Computed values

Compound & Space group & Method & Largest atomic magnetic moment [μ_B] & μ_0M_s [T] & Absolute spin polarisation at the Fermi level [%] & Energy of the lowest non-ferromagnetic order relative to the ferromagnetic state [meV per magnetic atom] \\
\hline
manganese diphosphide (MnP$_{2}$) & Pnnm, No. 58 & r²SCAN & 1.68 & 0.00 & 0.0 & -48 \\